DFT results

When an ordered monolayer of the carboxylic acid C12H22O2 (R-COOH → RCOO* + ½ H2, R = undec-10-enyl) on pristine Cu(100) (surface density 3.94 molecules per nm², 1 in each cell) is calculated with rev-vdW-DF2, the number of gauche defects in the tails is 0 per cell, the average number of bonds formed with the substrate is 3 per molecule and the average O–Cu bond length (molecule–surface) is 2.07 angstrom.